Calculated properties

At the MS0 level, Sn2GeSi5 (Cmm2) shows a hole effective mass mh* harmonically averaged over directions of 0.185 m_e.
At the PBEsol+D3 level, MgCdHgSe3 (P3m1) shows a hole effective mass mh* harmonically averaged over directions of 0.126 m_e.
At the SOGGA level, ZnInGaSe2STe (P1) shows a hole effective mass mh* harmonically averaged over directions of 0.290 m_e.
At the HSE level, YCuS2 (P-421m) shows a hole effective mass mh* harmonically averaged over directions of 0.829 m_e, a VRH shear modulus G of 27.46 GPa, a Young's modulus E in the Hill approximation of 73.89 GPa, an elastic stiffness constant C11 of 103.3 GPa, an elastic stiffness constant C12 of 80.79 GPa and an elastic stiffness constant C13 of 60.28 GPa.
At the HSE level, Na2YScSeS3 (Pm) shows a hole effective mass mh* harmonically averaged over directions of 0.508 m_e, a VRH shear modulus G of 32.30 GPa, a Young's modulus E in the Hill approximation of 79.45 GPa, a maximum zone-centre phonon frequency ω_max of the modelled cell of 304.2 cm-1, a mixing energy relative to Na2YScSe4 and Na2YScS4 in the P2/m structure of 2.328 meV per atom and a polycrystalline Poisson's ratio ν (Hill average) of 0.230.
According to vdW-DF3-opt2, In2ZrBr6 (P-3m1) has a hole effective mass mh* harmonically averaged over directions of 0.845 m_e, an elastic stiffness constant C11 of 32.80 GPa, an elastic stiffness constant C12 of 11.62 GPa, an elastic stiffness constant C13 of 3.64 GPa and an elastic stiffness constant C33 of 23.72 GPa.
According to DFT-LDA, MgSbTe2Br (C2/m) has a hole effective mass mh* harmonically averaged over directions of 0.410 m_e.
According to TASK, HfSnPtSe6 (Cm) has a hole effective mass mh* harmonically averaged over directions of 0.611 m_e.
According to rev-vdW-DF2, RbK2NaI4 (P2/m) has a hole effective mass mh* harmonically averaged over directions of 0.906 m_e.
At the GGA-PBEsol level, CaZn2P2 (P-3m1) shows a hole effective mass mh* harmonically averaged over directions of 0.217 m_e.
At the TASK level, ScHBrI (R3m) shows a hole effective mass mh* harmonically averaged over directions of 0.933 m_e.
At the r²SCAN level, YBS3 (C2/m) shows a hole effective mass mh* harmonically averaged over directions of 0.798 m_e.
At the r²SCAN level, Bi4O4TeSe (Cmmm) shows a hole effective mass mh* harmonically averaged over directions of 0.431 m_e and a mixing energy relative to Bi2O2Se and Bi2O2Te in the I4/mmm structure of 7.941 meV per atom.
At the DFT-LDA level, Ac4N2O2BrCl (C222) (remark: doubtful) shows a hole effective mass mh* harmonically averaged over directions of 1.329 m_e.
At the mBJ level, LiPbCl3 (Pm) shows a hole effective mass mh* harmonically averaged over directions of 3.617 m_e.
At the GGA-PBEsol level, ordered Sn0.125Si0.875C (F-43m) shows a hole effective mass mh* harmonically averaged over directions of 0.658 m_e, a VRH shear modulus G of 163.1 GPa, a Young's modulus E in the Hill approximation of 387.6 GPa, an elastic stiffness constant C11 of 356.2 GPa and an elastic stiffness constant C12 of 132.2 GPa.